According to DFT (r2SCAN), Ba6SrMg5 in #71 has a ⟨V_Bader⟩(Ba) of 38.3 Å3, a ⟨V_Bader⟩(Sr) of 36.3 Å3 and a ⟨V_Bader⟩(Mg) of 53.6 Å3. At the r2SCAN+rVV10 level, SrAg2SiTe4 in I222 shows a volume of 30.1 Å3/atom. According to r2SCAN+rVV10 shifted to the HSE06 gap, KAgSc2Br8 in #10 has an energy at which direct absorption first reaches 1 per micrometre of 3.74 eV, a calculated excess of the optical onset over the energy gap of 0.57 eV, an energy at which direct absorption first reaches 10 per micrometre of 3.82 eV, an α at 589 nm (direct transitions only) of 0.00 per μm and a photovoltaic efficiency limit of a 0.5 μm film from direct optical transitions of 0.9 %. According to DFT (r2SCAN), Mn4Pd5In in #47 has a ΔE_f of -0.54 eV atom⁻¹.